- amorphous HfO2 with 6.7 F per nm², Cl atom (bonded to Al, and to Hf of the surface; one of 2 alike) of intact adsorbed AlCl3, coverage 0.84 per nm²: HSE06 ΔSCF on r2SCAN+rVV10 geometries (remark: its lab check passed, but had no case like this; one small patch, and a learned potential made the glass; the surface is metastable, as it has a lower form) core-level Cl 2p3/2 binding energy (from the vacuum level of the adsorbate-free surface, calibrated to one measured line) 205.95 eV